Computed values

Task: estimate the r²SCAN result for Hf12N13 (P31m).
Answer: bulk elastic modulus 252 GPa

Q: What does r²SCAN give for Ho3Pt2 (C2/m)?
A: The bulk elastic modulus is 73 GPa.